The point defect Si_Ti in AgTi2 (I4/mmm) (sublattice concentration 1/18) was studied in r2SCAN+SOC, where its energy of substitution equals -0.7 eV.
Cl substituting for S (next to 2 Cd and 2 Mg) in MgCd3S4 (P-4m2) (1 in 16) was studied in r2SCAN+D4 (remark: doubtful: it includes the strain energy of another functional's geometry), where its energy of substitution equals 0.9 eV.
Within r2SCAN+rVV10, Co substituting for Si in Mg2SiO4 (Fd-3m) (1 in 8) is found to have an energy of substitution of 6.7 eV.
Within MACE-MPA-0 (machine-learned potential), the point defect Cd_Cu (6-fold site) in Cu7LaO12 (Im-3) (sublattice concentration 1/14) is found to have an energy of substitution of 0.0 eV.
The point defect Rh_Bi in bismuth oxytelluride (I4/mmm) (sublattice concentration 1/10) was studied in DFT (PBEsol), where its energy of substitution equals 2.5 eV.
Al substituting for Pt in PtSi2 (Fm-3m) (1 in 16) was studied in OFR2 (remark: doubtful: it includes the strain energy of another functional's geometry), where its energy of substitution equals 2.9 eV.
Within DFT (PBEsol), Mg substituting for In in CoPdAu2In (P3m1) (1 in 6) is found to have an energy of substitution of -0.4 eV.
Within hybrid DFT (HSE06), the point defect In_Al (site 1 of 6) in ordered AlAs0.5Sb0.5 (Pm) (sublattice concentration 1/12) (remark: doubtful: it includes the strain energy of another functional's geometry) is found to have an energy of substitution of 0.5 eV.